Within DFT (r2SCAN), Ti2Mo4Ge3C3 (C2/c) is found to have a mean Bader charge (Ti) of 1.53 e, a mean Bader charge (Mo) of 0.97 e, a mean Bader charge (Ge) of -0.69 e and a mean Bader charge (C) of -1.63 e.